First-principles data

first TS of acid hydrolysis of the Si–O bond of SiF3–OSi(OH)3 (SiO2 cluster model) with H3O⁺ in aqueous solution, 2 further explicit waters, etchant at 1 mol/L, associative path; at this point: Si-O forms by ωB97M-V/SMD//B3LYP-D4 → Si-O Wiberg bond order (bond to the leaving group) 0.73, intrinsic atomic orbital charge on the central Si 2.08 e, intrinsic atomic orbital charge on the leaving O -1.02 e, Si-O Wiberg bond order (forming bond) 0.25
first transition state in the aqueous cleavage of the Si-O bond of Si(OSiH3)3-OH (a cluster model of SiO2) by water (helped by acetic acid), 3 further explicit waters, etchant at 1 mol/L, associative path; at this point: Si-O forms by ωB97M-V/SMD//B3LYP-D4 → Si-O Wiberg bond order (bond to the leaving group) 0.69, intrinsic atomic orbital charge on the central Si 1.89 e, intrinsic atomic orbital charge on the leaving O -0.85 e, Si-O Wiberg bond order (forming bond) 0.23